{"compound": "ordered PbS0.25Se0.25Te0.5", "space_group": "C2/m, monoclinic", "method": "DFT (PBEsol)", "average Pb-site bond length (4 nearest neighbors) [angstrom]": 3.067}
{"compound": "PbSi5N8", "space_group": "Pm, monoclinic", "method": "DFT (PBE)", "average Pb-site bond length (4 nearest neighbors) [angstrom]": 2.095}